In5Si2 (space group Cmcm)
functional: DFT (r2SCAN)
magnetization M: 0.00 μB per atom

SrFe4O7 (space group C2/c)
functional: r2SCAN+U
shear modulus: 26 GPa
modulus of elasticity in tension: 72 GPa

chalcopyrite ZnGeN<sub>2</sub>, without spin polarization
functional: DFT (r2SCAN)
density ρ: 6.09 g/cm3
cohesive energy: 4.06 eV atom⁻¹

Li<sub>2</sub>MgC<sub>2</sub>O<sub>6</sub> (space group R-3)
functional: DFT (r2SCAN)
magnetization M: 0.00 μB per atom